A C atom (bonded to O and Mo, and to 3 Mo of the surface; C-O 1.36 Å, C-Mo 2.51 Å, C-surface Mo 2.02 to 2.28 Å; one of 2 alike) of intact adsorbed Mo(CO)6 on bare Mo(110) slab (coverage 0.89 per nm²) was studied in r2SCAN+rVV10 (remark: partly dissociated, with a bond stretched by over 18%), where its vertical position with respect to the top non-H surface atom prior to adsorption equals 1.4 Å. Within r2SCAN+rVV10, a Cl atom (bonded to Si, and to Ti of the surface; Cl-Si 2.24 Å, Cl-surface Ti 2.62 Å; one of 2 alike) of intact adsorbed Si2Cl6 on pristine TiN(100) (coverage 0.86 per nm²) (remark: partly dissociated, with a bond stretched by over 18%) is found to have a vertical position with respect to the top non-H surface atom prior to adsorption of 2.5 Å.